[MACE-MPA-0 (machine-learned potential)] La3Sc [Imm2], +2.4% uniaxial strain along [010]: volume per atom = 34.2 Å³/atom
[PBEsol] AgCu2Sn [P3m1] (remark: doubtful): DOS within ~0.2 eV of EF = 0.330 states/eV per atom
[PBEsol] tetragonal magnesium hydride: calculated band gap = 3.47 eV
[HSE06@PBE] hexagonal GeSi2C3 [P63mc]: calculated min. direct gap = 4.119 eV
[PBE0@PBE] orthorhombic hafnium silicate (HfSiO4) [Cmmm]: calculated band gap = 4.54 eV; vs measured: HfSiO4 (amorphous): band gap 6.0 eV
[PW91] trigonal CoNiPI [P3m1]: DOS within ~0.2 eV of EF = 0.722 states/eV per atom, Fermi velocity averaged over the Fermi surface = 2.984 10⁵ m/s
[PBEsol] monoclinic B6P5As [Cm]: harmonic mean of the directional hole effective masses = 0.273 mₑ
[PBE] Zn3HgSSe2Te [Pm]: average Hg-site bond length (4 nearest neighbors) = 2.686 angstrom
[LDA] orthorhombic Hf2CN [Imma] (remark: doubtful: it includes the strain energy of another functional's geometry): E_f = -1.81 eV atom⁻¹
[PBEsol] trigonal Cd4SSeTe2 [P3m1]: volume per atom = 29.9 Å³/atom
[r2SCAN] LiIn2Sn [Fm-3m] (remark: without LO-TO splitting): highest optical phonon frequency at Γ = 150 1/cm
[PBEsol] MoWTe4, 2D sheet: mean nearest-neighbour distance = 2.702 angstrom, distance between the outermost atomic planes = 3.613 angstrom, lattice parameter along the a axis = 3.486 angstrom, b lattice parameter = 6.039 angstrom, average Mo-site bond length (6 nearest neighbors) = 2.702 angstrom